| Formula | Symmetry | System | Method | Remark | Result | experimental value |
|---|---|---|---|---|---|---|
| CoPdCu | P-3m1 | (0001)-plane biaxial strain: +1.5% | GGA-PBEsol | doubtful | ε_⊥ (normal to the (0001) plane) -1.151 % | - |
| AlBSb2 | - | two-dimensional (2D) nanosheet | GGA-PBEsol | - | enthalpy of formation 0.8 eV atom⁻¹ | - |
| BaSrHf2O6 | Fm-3m | - | WC | - | Hill-averaged shear modulus G_H 110.8 GPa; aggregate Young's modulus Y (VRH) 274.8 GPa; C11 366.5 GPa; C12 80.53 GPa; C44 93.39 GPa | - |
| WMoO4 | P-6m2 | - | HSE06@PBE | - | theoretical direct gap E_g,dir 2.059 eV | - |
| spinel CdCr2S4 | Fd-3m | +1% equibiaxial strain in (001), other strain components zero | HSE | - | net magnetization 0.9 Bohr magnetons per atom | unstrained CdCr2S4 (spinel, Fd-3m): saturation moment per atom 0.86 μB |
| MgCu2PbTe4 | I-4 | - | GGA-PBE | - | enthalpy of formation -0.3 eV atom⁻¹ | - |
| HfSi5C6 | P3m1 | - | PET-OMAD-S+D3(BJ) (machine-learned potential) | - | enthalpy of formation -0.2 eV atom⁻¹ | - |
| ScGaO3 | R32 | +2.4% biaxial strain in the (0001) plane | r²SCAN | - | E(ε) − E(0) 15.00 meV/atom; mean in-plane stress σ_∥ (positive = tensile) 9.187 GPa | - |
| w-BN | P63mc | - | PET-OMat-S (machine-learned potential) | - | Hill-averaged shear modulus G_H 375.6 GPa; aggregate Young's modulus Y (VRH) 836.3 GPa; C11 910.9 GPa; C12 142.4 GPa; C13 29.66 GPa; C33 1017 GPa | BN (cubic (c-BN), F-43m): shear modulus 405 GPa; BN (α, P63/mmc): Young's modulus 33.73 GPa (ceramic, 298 K, hot-pressed, perpendicular to pressing direction) |
| Sn4S7Te | R3m | - | SevenNet-l3i5 (machine-learned potential) | - | C44 15.32 GPa; Voigt-Reuss-Hill Poisson ratio ν_VRH 0.289; polycrystalline longitudinal sound velocity 3.474 km s⁻¹; transverse acoustic velocity v_T in polycrystalline form 1.893 km s⁻¹; Debye temperature Θ_D from the average sound velocity 212.9 K | - |
| rock-salt SrSe | - | - | WC | - | harmonic average of the effective mass of holes over crystal directions 0.401 m_0 | - |
| NbSi3C4 | P-4m2 | - | GGA-PBEsol | - | mass per unit volume 4.149 g/cm3; mean nearest-neighbor separation 1.920 Å; cell length a 3.134 Å; lattice constant c 9.179 Å; avg. NN distance at the Nb site (4 neighbors) 2.070 Å | - |